Simulation summary

[r2SCAN] BiSbSiO6 in P312, no. 149, (2-1-12) slab: surface energy = 1.01 J/m2
[r2SCAN+rVV10] Al3YTe6 in P-31c, no. 163, (11-21) slab: surface energy = 0.41 J/m2
[r2SCAN] Sc2Si2O7 in P43212, no. 96, (102) slab (remark: perhaps lowered by a distortion): surface energy = 1.44 J/m2
[r2SCAN] IrRuY2 in Pmma, no. 51, (013) slab: surface energy = 1.38 J/m2
[r2SCAN] Al3FeSb4 in P-4m2, no. 115, (114) slab: surface energy = 0.62 J/m2
[r2SCAN] Ta4Ru4La3Sr5O24 in P1, no. 1, (-111) slab: surface energy = 1.31 J/m2
[r2SCAN+rVV10] CsCdZn3Ga3Al2Te3Se9 in P1, (01-1) surface: surface energy = 0.56 J/m2
[r2SCAN+rVV10] ScSBr in R3m, no. 160, (0001) slab: surface energy = 0.15 J/m2
[r2SCAN] HgBe3Te4 in I-42m, (103) surface: surface energy = 0.46 J/m2
[r2SCAN+rVV10] TcHg10SiSe4S8 in P1, no. 1, (110) slab (remark: perhaps lowered by a distortion): surface energy = 0.29 J/m2
[r2SCAN] NiZr6Sb2 in P-62m, no. 189, (11-20) slab, no spin: surface energy = 1.63 J/m2
[r2SCAN+rVV10] Li3Na3Sb2 in P3m1, no. 156, (11-20) slab: surface energy = 0.56 J/m2
[r2SCAN] Hf2TlS4 in Pnma, no. 62, (001) slab: surface energy = 0.31 J/m2
[r2SCAN+rVV10] ZrNa2Cl6 in P42/mnm, no. 136, (101) slab: surface energy = 0.23 J/m2
[r2SCAN+rVV10] BaCHF2 in P-3, no. 147, (0001) slab: surface energy = 0.12 J/m2
[r2SCAN] RuBa4O5 in Immm, no. 71, (001) slab: surface energy = 0.45 J/m2
[r2SCAN] Cu2CoTi in Pmmn, no. 59, (001) slab: surface energy = 2.05 J/m2
[r2SCAN] NaSrScMoO6 in Pc, (010) surface: surface energy = 1.14 J/m2
[r2SCAN] Nb3N5 in Cmcm, (023) surface: surface energy = 1.10 J/m2
[r2SCAN] WSi in P213, (201) surface: surface energy = 2.53 J/m2
[r2SCAN] Ga2ZnTi in P4/mmm, no. 123, (111) slab: surface energy = 1.23 J/m2
[r2SCAN+rVV10] Bi4InMg5 in P-3m1, no. 164, (01-12) slab: surface energy = 0.46 J/m2
[r2SCAN] ZnAu5 in C2/m, no. 12, (001) slab, another cut: surface energy = 0.82 J/m2
[r2SCAN+rVV10] ScGdRb2O4 in P2/m, no. 10, (110) slab: surface energy = 0.83 J/m2